r2SCAN+rVV10 run on K2BaNpTe4 [P2/m] finished: occupied Np 5f band center relative to the valence band maximum = -1.11 eV, Te 5s electron count per atom (filled states) = 1.8, occupied Te 5s band center relative to the valence band maximum = -9.76 eV, Te 5p electron count per atom (filled states) = 4.9, occupied Te 5p band center relative to the valence band maximum = -1.34 eV
r2SCAN+rVV10 run on TaWTeSe3 [Pm, No. 6] finished: occupied Te 5p band center relative to the valence band maximum = -2.81 eV, Se 4p electron count per atom (filled states) = 4.3, occupied Se 4p band center relative to the valence band maximum = -3.24 eV
r2SCAN+rVV10 run on barium lanthanum indium selenide Ba3LaInSe6 [R-3c, No. 167] finished: occupied In 5s band center relative to the valence band maximum = -5.59 eV, In 5p electron count per atom (filled states) = 1.7, Se 4p electron count per atom (filled states) = 5.0, occupied Se 4p band center relative to the valence band maximum = -1.37 eV
r2SCAN+U run on Cs2PuCl5 [Pnma] finished: occupied Cl 3p band center relative to the valence band maximum = -2.63 eV
r2SCAN+rVV10 run on Ba2SiPo2S2 [P21/m] finished: occupied S 3p band center relative to the valence band maximum = -2.99 eV
r2SCAN+rVV10 run on rubidium calcium cerium sulfide Rb2CaCe2S6 [C2/m, No. 12] finished: occupied S 3p band center relative to the valence band maximum = -1.02 eV
r2SCAN+U+rVV10 run on Tl2MnBr2Cl2 [C2/m] finished: occupied Br 4p band center relative to the valence band maximum = -2.04 eV, Cl 3p electron count per atom (filled states) = 5.5, occupied Cl 3p band center relative to the valence band maximum = -2.33 eV
r2SCAN+rVV10 run on Cs2SnSb2 [Ibam] finished: occupied Sb 5s band center relative to the valence band maximum = -8.40 eV, Sb 5p electron count per atom (filled states) = 4.0, occupied Sb 5p band center relative to the valence band maximum = -1.47 eV